DFT results

compound	case	method	remark	result
GaMe3 adsorbed on TiN(111), with a full layer of NH in the places of the next N	coverage 1.08 per nm², intact	r²SCAN+rVV10	an idealized termination	net Bader charge on the adsorbate -0.01 e; work function change on adsorption 0.21 eV
the reaction SiH(CH3)2* → Si(CH3)2* + H* on Ir(111)	-	r²SCAN+rVV10//rev-vdW-DF2	not checked against measurements	reaction energy (each species adsorbed separately) -1.27 eV
SiO₂ on the polar planes of Al₀.₂₅Ga₀.₇₅N	O atom (bonded to 1 Si at 1.59 Å and 1 Ga at 1.78 Å with an angle of 125°; 1.0 Å into the amorphous SiO2 from the interface at the metal face (0001) of Al0.25Ga0.75N) in a stack	PBEsol ΔSCF on HSE06 geometries	atoms' shifts narrowly missed their lab check; one small model of the interface	core-level O 1s binding-energy shift (relative to the mean line inside the amorphous SiO2) -1.51 eV; initial-state part of the O 1s shift (relative to the mean line inside the amorphous SiO2) -0.72 eV; final-state (screening) part of the O 1s shift (relative to the mean line inside the amorphous SiO2) -0.79 eV
W→Al substitution (W in place of Al) at the Σ3 (112)[11̄0] symmetric tilt GB in CsCl-structure IrAl	one solute per 0.88 nm² of boundary area	PBEsol	not checked against measurements	Rice-Wang change in the work of separation per solute atom (negative if embrittling) (solute at its most stable site on either fracture surface) -1.06 eV
O atom occupying a grain-boundary interstice in hcp Ru, asymmetric 64° boundary, (8 9̄ 1 12)/(3 2 5̄ 1̄8)	number 151 of 159 candidate sites, most stable first, ranked by a machine-learned force field, solute areal density 0.8 nm⁻²	PBEsol + Landauer transport	the same calculation in r2SCAN missed its lab check on pure metals' clean boundaries	specific resistance added to the clean boundary's 0.064 fΩ m²; specific resistance 0.755 fΩ m²; mean electron reflection probability (incident from the (8 -9 1 12) grain) 55.6 %; mean electron reflection probability (incident from the (3 2 -5 -18) grain) 57.3 %; Landauer conductance per area 0.7476 ×10¹⁵ S/m²
gas-phase reaction Al(EtCp)Cl2 → AlHCl2 + cyclo[C(CHCH3)CHCHCHCH]	-	RPBE//PBE0-D3(BJ)	the same calculation in ωB97M-V missed its lab check on main-group barriers; a bond opens before this saddle, over an unknown barrier	activation enthalpy at 298 K (one step) 157.4 kJ/mol
reaction Rh(acac)(CO)* → Rh(acac)* + CO* on Si-terminated MnP-type RhSi(011) (axes b < a < c)	acac: acetylacetonate	harmonic transition-state theory on r²SCAN+rVV10//rev-vdW-DF2	the same calculation in rev-vdW-DF2 missed its lab check on barriers	log10 of the forward rate constant in s⁻¹ (200 °C) 1.1; log10 of the forward rate constant in s⁻¹ (300 °C) 3.0; log10 of the forward rate constant in s⁻¹ (400 °C) 4.4; log10 of the backward rate constant in s⁻¹ (300 °C, per site at unit coverages) 5.1
amorphous In-Ga-Zn-O (In:Ga:Zn = 1:1:2)	O atom (bonded to 2 In, 1 Ga and 1 Zn at 1.92 to 2.38 Å), no defects, quench #3	r²SCAN	such values missed their lab check; a learned potential made the glass	quadrupole coupling C_Q of ¹⁷O 2.15 MHz; field-gradient asymmetry η 0.83
dissociation of adsorbed N₂H₄ into 2 adsorbed NH₂ on Mo(110) at a Br precoverage of 3.6 nm⁻²	supercell area of 1.12 nm²	harmonic transition-state theory on rev-vdW-DF2	this method missed its lab check on clean surfaces' barriers	log10 of the forward rate constant in s⁻¹ (200 °C) 10.8; log10 of the forward rate constant in s⁻¹ (300 °C) 11.2; log10 of the forward rate constant in s⁻¹ (400 °C) 11.6; log10 of the backward rate constant in s⁻¹ (300 °C, per site at unit coverages) -12.2
c-Si	point defect Yᵢ, charge q = +1, electron spin 1, symmetry ≈ C_3v	HSE06	the ground state is unsure	net spin on all the Si atoms 1.66 electrons; net spin on all the Y atoms 0.34 electrons
amorphous In-Ga-Zn-O (In:Ga:Zn = 1:3:2)	O atom (bonded to 1 In, 1 Ga and 1 Zn; 3.38 Å from the defect) at an O vacancy (charge +2; the missing O was bonded to 2 In, 1 Ga and 1 Zn; nearest metals Ga at 2.1 Å, In at 2.3 Å, Zn at 2.5 Å, In at 2.7 Å and Ga at 3.6 Å)	r²SCAN	such values missed their lab check; a learned potential made the glass; includes a lasting rearrangement of the glass	quadrupole coupling C_Q of ¹⁷O 5.50 MHz; field-gradient asymmetry η 0.34
pre-reactive complex of the abstraction ZrF₄ + SiH₃ → ZrF₃ + SiH₃F in the gas phase	doublet state	PW6B95-D3(BJ)//ωB97X-D3(BJ)	not checked against measurements	enthalpy at 298 K relative to the separated reactants -17.0 kJ/mol